[r²SCAN] Ca₂SrBaSi₂O₈ (P-3), (01-11) facet: surface energy = 0.78 J/m²
[r²SCAN+U+rVV10] Cu₃SiO₄ (I-42m): largest atomic moment = 0.55 μB, magnetisation = 0.00 T, lead of parallel spins over the best other order = -4 meV per magnetic atom